Calculated properties

- PtAl2 (Fm-3m), fluorite-type structure, under a constant hydrostatic pressure of 8 GPa, in shear on (001) along [110], other stresses relaxed, stress and strain counted from the hydrostatic state: r²SCAN (remark: past the first instability in r2SCAN) shortest Al–Al bond length at peak stress among bonds present in the unstrained crystal 2.65 angstrom, maximum Al-Al distance at maximum stress among pairs that are neighbors at zero strain 3.57 angstrom, shortest interatomic distance d(Pt–Al) at the highest stress for pairs that were neighbours before straining 2.47 angstrom, maximum Pt–Al bond length at peak stress (bonds as defined in the unstrained crystal) 2.69 angstrom
- gas-phase dissociative electron attachment e⁻ + Ta(NtBu)(NH2) → Ta(NtBu)⁻ + NH2: CCSD(T)//ωB97X-D3(BJ) (remark: not checked against measurements; spin-contaminated) thermodynamic energy threshold E_thr at 0 K 3.60 eV
- zinc-blende GaAs (F-43m), N on As's site next to S on As's site, charge 0, spin 1/2, about Cs symmetry, nucleus: Ga with 1 N at 2.08 Å, 2 As at 2.55 Å and 1 S at 2.72 Å, with the most spin: PBEsol on HSE06 geometries (remark: this charge is never the stable one; probably depends on the cell's size; the isotropic part lacks core polarization) ⁶⁹Ga isotropic hyperfine coupling 1667 MHz, Ga-69 dipolar hyperfine constant A_dip (A∥ = A_iso + 2A_dip) 12.6 MHz
- single hydrogen atom at an oxygen vacancy site in amorphous Al-Sn-Zn oxide, cation ratio Al:Sn:Zn = 1:2:4, Fermi level at the conduction band minimum, against ½O2 and ½H2: DD-PBE0 (remark: a learned potential made the glass; not checked against measurements) formation energy standard deviation among defect sites, charge +1 0.19 eV